Computed values

At the r²SCAN level, Pt$_{3}$AlB (#167) shows a nearest-neighbour bond length d(Pt–B) of 2.21 Å and a nearest-neighbour bond length d(Pt–Al) of 2.47 Å. According to r2SCAN+U+rVV10, CuFeI$_{2}$Cl$_{2}$ (#1) has a nearest-neighbour bond length d(Fe–Cl) of 2.24 Å, a nearest-neighbour bond length d(Cu–Cl) of 2.30 Å and a nearest-neighbour bond length d(Fe–I) of 2.57 Å. At the r²SCAN level, Sc$_{2}$Ni$_{2}$Pd (#127) shows a d$_{NN}$(Ni–Ni) of 2.33 Å, a nearest-neighbour bond length d(Sc–Ni) of 2.55 Å and a nearest-neighbour bond length d(Ni–Pd) of 2.71 Å. At the r2SCAN+rVV10 level, AuInZrTe3 (Cmcm) shows a nearest-neighbour bond length d(Au–Te) of 2.71 Å, a nearest-neighbour bond length d(Zr–Te) of 2.96 Å and a nearest-neighbour bond length d(In–Te) of 3.34 Å. According to r²SCAN, Mg$_{3}$Rh$_{4}$Sn (#123) has a nearest-neighbour bond length d(Mg–Rh) of 2.70 Å and a nearest-neighbour bond length d(Rh–Sn) of 2.70 Å. At the r²SCAN level, YTi$_{2}$Al$_{5}$ (#139) shows a nearest-neighbour bond length d(Ti–Al) of 2.75 Å and a nearest-neighbour bond length d(Y–Al) of 2.90 Å. At the r2SCAN+rVV10 level, (H3O)SbF6 (I213) shows a nearest-neighbour bond length d(O–H) of 0.99 Å, a nearest-neighbour bond length d(H–F) of 1.59 Å and a nearest-neighbour bond length d(Sb–F) of 1.87 Å. At the r2SCAN+rVV10 level, CeCdCl$_{6}$ (#12) shows a nearest-neighbour bond length d(Ce–Cl) of 2.60 Å and a nearest-neighbour bond length d(Cd–Cl) of 2.62 Å. According to r2SCAN+rVV10, Rb3CuS2 (R-3c) has a nearest-neighbour bond length d(Cu–S) of 2.12 Å and a nearest-neighbour bond length d(Rb–S) of 3.32 Å. At the r2SCAN+rVV10 level, Ba$_{6}$OSe$_{3}$S$_{2}$ (#12) shows a nearest-neighbour bond length d(Ba–O) of 2.90 Å, a nearest-neighbour bond length d(Ba–S) of 3.12 Å and a nearest-neighbour bond length d(Ba–Se) of 3.21 Å. According to r²SCAN, Heusler Au$_{2}$HfIn has a nearest-neighbour bond length d(Au–Hf) of 2.92 Å and a nearest-neighbour bond length d(Au–In) of 2.92 Å. According to r2SCAN+U, Na2Ni(PO4)F (P21/c) has a nearest-neighbour bond length d(P–O) of 1.52 Å, a nearest-neighbour bond length d(Ni–F) of 2.02 Å, a nearest-neighbour bond length d(Na–O) of 2.28 Å and a nearest-neighbour bond length d(Na–F) of 2.32 Å. At the r²SCAN level, ScZr$_{4}$Pt$_{5}$Sn$_{5}$ (#160) shows a nearest-neighbour bond length d(Pt–Sn) of 2.74 Å, a nearest-neighbour bond length d(Zr–Pt) of 2.74 Å and a nearest-neighbour bond length d(Sc–Pt) of 2.76 Å. According to r²SCAN, AgIn$_{2}$ (#141) has a nearest-neighbour bond length d(Ag–In) of 2.99 Å. At the r²SCAN level, SrMgPtGa$_{2}$ (#44) shows a nearest-neighbour bond length d(Pt–Ga) of 2.49 Å, a nearest-neighbour bond length d(Mg–Pt) of 2.61 Å and a nearest-neighbour bond length d(Sr–Ga) of 3.32 Å. According to r²SCAN, CaGa$_{6}$ (#123) has a d$_{NN}$(Ga–Ga) of 2.45 Å and a nearest-neighbour bond length d(Ca–Ga) of 3.25 Å. According to r²SCAN, Sr$_{5}$In$_{2}$Al$_{3}$Sn (#187) has a d$_{NN}$(Al–Al) of 2.76 Å, a nearest-neighbour bond length d(In–Al) of 2.84 Å, a nearest-neighbour bond length d(Sr–In) of 3.33 Å and a nearest-neighbour bond length d(Sr–Sn) of 3.39 Å. According to r²SCAN, antiperovskite Sc$_{3}$InB (#221) has a nearest-neighbour bond length d(Sc–B) of 2.34 Å and a nearest-neighbour bond length d(Sc–In) of 3.31 Å. According to r²SCAN, Sc$_{2}$RuZn (#225) has a nearest-neighbour bond length d(Sc–Ru) of 2.82 Å and a nearest-neighbour bond length d(Sc–Zn) of 2.82 Å. According to r2SCAN+rVV10, Ba$_{2}$AuBi$_{5}$ (#107) has a nearest-neighbour bond length d(Au–Bi) of 2.87 Å and a nearest-neighbour bond length d(Ba–Bi) of 3.60 Å. According to r2SCAN+rVV10, C13H10ClI2N (C2/c) has a nearest-neighbour bond length d(H–N) of 1.04 Å, a nearest-neighbour bond length d(C–H) of 1.08 Å, a nearest-neighbour bond length d(C–N) of 1.35 Å, a d$_{NN}$(C–C) of 1.37 Å, a nearest-neighbour bond length d(H–Cl) of 2.04 Å and a d$_{NN}$(I–I) of 2.79 Å. According to r²SCAN, FePt$_{8}$Ga$_{2}$ (#12) has a nearest-neighbour bond length d(Pt–Ga) of 2.52 Å and a nearest-neighbour bond length d(Fe–Pt) of 2.62 Å. According to r²SCAN, Tb$_{3}$Ir$_{2}$Ge$_{3}$ (#63) has a nearest-neighbour bond length d(Ir–Ge) of 2.48 Å, a nearest-neighbour bond length d(Tb–Ir) of 2.99 Å and a nearest-neighbour bond length d(Tb–Ge) of 3.00 Å. At the r²SCAN level, Ca2Rh2Sn (P4/mbm) shows a d$_{NN}$(Rh–Rh) of 2.60 Å, a nearest-neighbour bond length d(Rh–Sn) of 2.68 Å and a nearest-neighbour bond length d(Ca–Rh) of 2.95 Å.